Calculated properties

With ωB97M-V//ωB97X-D3(BJ), we obtain for gaseous Ta(NEt2)2 (name: bis(diethylamido)tantalum) (remark: not checked against measurements; a ground state's spin is unsure; spin-contaminated) an ionization energy (adiabatic, cation rearranged) of 5.51 eV. Calculations on gaseous InCl2(py) (name: dichloro(pyridine)indium) with ωB97M-V//ωB97X-D3(BJ) (remark: not checked against measurements) yield an adiabatic ionization energy of 6.44 eV. Calculations on gaseous RuF2Cl (name: chlorodifluororuthenium) with B2GP-PLYP-D3(BJ)//ωB97X-D3(BJ) (remark: not checked against measurements; a ground state's spin is unsure) yield an adiabatic ionization energy of 10.16 eV. Calculations on gaseous CoMe(CO)2 (name: dicarbonyl(methyl)cobalt) with ωB97M-V//ωB97X-D3(BJ) (remark: not checked against measurements; a ground state's spin is unsure) yield an adiabatic ionization energy of 7.52 eV. With ωB97M-V//ωB97X-D3(BJ), we obtain for gaseous In(iPr) (name: isopropylindium) (remark: not checked against measurements) an adiabatic ionization energy of 6.63 eV. With PBE0-D3(BJ)//ωB97X-D3(BJ), we obtain for gaseous Se(NH2)(OiPr) (name: amido(isopropoxo)selenium) (remark: not checked against measurements; the ion is at best metastable) an adiabatic ionization energy of 7.82 eV. Calculations on gaseous BiMe2 (name: dimethylbismuth) with ωB97M-V//ωB97X-D3(BJ) yield an adiabatic ionization energy of 7.14 eV. With r2SCAN-D4//ωB97X-D3(BJ), we obtain for gaseous VI (name: vanadium monoiodide) (remark: not checked against measurements) an adiabatic ionization energy of 7.25 eV. Calculations on gaseous BH2Et (name: ethylborane) with r2SCAN-D4//ωB97X-D3(BJ) yield an adiabatic ionization energy of 9.85 eV. Calculations on gaseous PtS2 (name: platinum disulfide) with ωB97M-V//ωB97X-D3(BJ) (remark: not checked against measurements; unsure, as CCSD(T) disagrees; spin-contaminated; a ground state's spin is unsure) yield an ionization energy (adiabatic, cation rearranged) of 9.06 eV. Calculations on gaseous B2(OH)4 (name: tetrahydroxydiboron) with r2SCAN-D4//ωB97X-D3(BJ) (remark: the ion is at best metastable) yield an adiabatic ionization energy of 9.13 eV. With CCSD(T)//ωB97X-D3(BJ), we obtain for gaseous AlHEt (name: ethylhydridoaluminium) an adiabatic ionization energy of 6.52 eV.